Ta$_{2}$CrS$_{5}$Se (space group Cm)
functional: r2SCAN+D3(BJ)
energy of formation: -1.08 eV per atom

SrSn$_{5}$Te$_{6}$ (space group C2/m), (010) face, thickness t = 20.2 Å
functional: r²SCAN
ionization potential: 4.84 eV